Calculations on the etch step *ReF2 + *F → ReF3(g) (the Re is an adatom, and takes F from the terrace) on Re(0001) with 3.8 F per nm² on its terrace (1.05 nm² cell) with rev-vdW-DF2//r2SCAN+rVV10 (remark: not checked against measurements; the open-shell product is less sure) yield an E_rxn to the isolated products of 4.84 eV.
With r2SCAN, we obtain for Au on Hf's site in monoclinic HfO2 in P21/c (charge -1) a Q_Hf (Bader, single atom at r = 3.2 Å from the defect centre) of 2.64 e, a Q_Hf (Bader, single atom at r = 3.5 Å from the defect centre) of 2.64 e, a Hf Bader charge averaged over 3 atoms located 3.6 Å from the center of the defect of 2.65 e and a Q_Hf (Bader, single atom at r = 4.0 Å from the defect centre) of 2.63 e.
Calculations on H2 adsorbed at the (011) face of IrSi with Si termination (axis convention b < a < c) with rev-vdW-DF2 (remark: this method missed its lab check) yield an adsorption energy, with more negative values meaning stronger binding of -0.06 eV.
Calculations on GaMe3 adsorbed on TiN(111), with a full layer of NH in the places of the next N (coverage 1.08 per nm², intact) with r2SCAN+rVV10 (remark: an idealized termination) yield a nearest nonbonded approach of adsorbate Ga to surface Ti of 3.99 angstrom.
With r2SCAN-D4//ωB97X-D3(BJ), we obtain for the gas-phase ligand-exchange reaction ZrF4 + Al(C2H5)3 → Zr(C2H5)F3 + Al(C2H5)2F (remark: not checked against measurements) a heat of reaction ΔH at 298 K of 15.9 kJ mol⁻¹.
With ωB97M-V/SMD//B3LYP-D4, we obtain for TS2 for Si–O bond cleavage in Si(OH)3-OSi(OH)3 (SiO2 cluster model) by aqueous OH⁻ (2 further explicit waters, etchant at 1 mol/L, associative path; at this point: Si-O breaks) a Wiberg bond index of the Si–O bond to the leaving group of 0.25, an IAO-derived charge of the silicon center of 1.89 e and a partial charge on the leaving oxygen from intrinsic atomic orbital analysis of -1.05 e.
With r2SCAN+rVV10, we obtain for a single WS2 sheet placed on a single polar sheet of CuInP2S6 (2×2 top layer, 1×1 polar bottom layer strained to fit, its intrinsic dipole pointing to WS2 above its Cu side) (remark: not checked against measurements) a valence band maximum relative to the vacuum above (at Γ in the supercell's folded zone) of -5.924 eV, a fraction of the VBM state localized on layer 1 from the bottom of 6 %, a fraction of the VBM state localized on layer 2 from the bottom of 94 %, a conduction band minimum at the supercell Γ point relative to the vacuum level above of -4.518 eV, a layer-projected weight of the conduction band minimum (CBM) on layer 1 from the bottom of 96 % and a layer-projected weight of the conduction band minimum (CBM) on layer 2 from the bottom of 4 %.
Calculations on monoclinic (P21/c) Hf0.5Zr0.5O2 with Y on 3.12% of the cation sites and H on 1.56% of the anion sites (stress-free, one quasi-random Zr16Hf15YO63H cell) with r2SCAN+rVV10 yield a density of 7.803 g cm⁻³ and an effective infrared-active mode frequency of 352 1/cm.